| crystal | symmetry | case | method | electron affinity [eV] |
|---|---|---|---|---|
| La2MoO6 | I-42m | (101) surface, ending in La over O, from the bulk band edges | r²SCAN | 2.05 |
| barium dodecahydro-closo-dodecaborate (BaB12H12) | P31c | (11-20) surface plane, terminated by a half layer of H, with a half layer of H, a half layer of H, B, H, B, B, a half layer of H and B beneath, from the bulk band edges | r²SCAN | 1.68 |
| pyrite platinum pernitride (110) | - | N-terminated, with Pt (out of Pt2N2) and N beneath, from the bulk band edges | HSE | 3.17 |
| Ba4In2Te2S5 (100) | P4/mbm | Te-terminated, with BaS2 beneath, from the bulk band edges | HSE | 2.45 |
| AgCuInGaTe4 | I-4 | (110) surface, ending in CuInTe2 over Te, from the bulk band edges | r2SCAN+rVV10 | 4.37 |
| Ba2ZrTiO6 (210) | Fm-3m | terminated by a half layer of Ba2O2, with ZrTiO4 beneath, from the bulk band edges | r²SCAN | 2.38 |
| SrLa2RhO6 | P21/c | (10-1) surface, ending in O over O, O and La, from the bulk band edges | r²SCAN | 3.55 |
| LaSeCl | Pnma | (001) surface, ending in Cl over La, from the bulk band edges | r2SCAN+rVV10 | 3.79 |
| Fe(TeO3)F (001) | P2_1/c | F-terminated, with FeO beneath, from the bulk band edges | HSE | 5.55 |
| SnGe3Te4 (110) | Pmn2_1 | Te-terminated, with Ge beneath, from the bulk band edges | r2SCAN+rVV10 | 3.94 |
| CuGaTeSe | Cc | (11-1) surface, ending in Te over Ga, from the bulk band edges | HSE | 3.87 |
| Rb2AgAsS4 (001) | P-1 | S-terminated, with Rb beneath, from the bulk band edges | HSE | 2.35 |
| AgCuTiTe3 (20-1) | C2/m | Te-terminated, with Te and TiTe beneath, from the bulk band edges | HSE | 4.54 |
| lead aluminate (PbAl2O4) | Ama2 | (010) surface plane, Pb-terminated, with 2 O beneath, from the bulk band edges | HSE | 1.39 |
| Cu2InAlSeS3 | P1 | (010) surface, ending in Cu over S, from the bulk band edges | HSE | 4.16 |
| Ba3Ga10GeO20 (110) | C2/m | O-terminated, with Ga and O beneath, from the bulk band edges | r²SCAN | 3.54 |